HISS predicts that a Si dangling bond (backed by three Si) near the interface of HfO2 on Si(001) (0.7 Å into the Si from interface 2, the lower (001) face of Si against HfO2, total charge 0, reaction: among the atoms of Si-H + HCl, a step that breaks Si-H, O-H and Hf-Cl and forms Si-Cl, Hf-Cl, Hf-H and H-H) (remark: one path at one site in one model; not checked against measurements) has an initial-state energy relative to the isolated neutral passivated site and gas-phase HCl of -0.21 eV and a final-state energy relative to the isolated neutral passivated site and gas-phase HCl of -0.35 eV. HSE06 hybrid DFT predicts that trivalent Si center back-bonded to two Si atoms and one O atom near the Si(001)/HfSiO4 interface (0.7 Å into the Si from interface 1, the upper (001) face of Si against HfSiO4, total charge 0, reaction: Si-H + HCl → Si-Cl + H2) (remark: one path at one site in one model; not checked against measurements) has an initial-state energy relative to the isolated neutral passivated site and gas-phase HCl of 1.22 eV, an energy at the top of the reaction barrier, taking the isolated uncharged passivated site plus HCl in vacuum as zero of 1.94 eV and a ΔE(∞), reactants and products each at infinite separation of -0.31 eV. r2SCAN meta-GGA gives a near-interface Si dangling bond with two O and one Si back-bonds at SiO2 on Si(110) (1.4 Å into the amorphous SiO2 from interface 1, total charge 0, reaction: Si-H + HCl → Si-Cl + H2) (remark: one path at one site in one model; not checked against measurements) an initial-state energy relative to the isolated neutral passivated site and gas-phase HCl of 0.31 eV, an energy at the top of the reaction barrier, taking the isolated uncharged passivated site plus HCl in vacuum as zero of 1.58 eV and a ΔE(∞), reactants and products each at infinite separation of -0.45 eV. r2SCAN meta-GGA gives an As DB (AsGaIn back-bonded) near Al2O3/In0.5Ga0.5As(001) with As termination (1.4 Å into the In0.5Ga0.5As from interface 2, the lower As-terminated (001) face of In0.5Ga0.5As against Al2O3, total charge 0, reaction: among the atoms of As-H + HCl, a step that breaks As-H, As-H and Ga-As and forms As-As and H-H) (remark: one path at one site in one model; not checked against measurements) an initial-state energy relative to the isolated neutral passivated site and gas-phase HCl of -0.79 eV and a final-state energy relative to the isolated neutral passivated site and gas-phase HCl of 0.21 eV.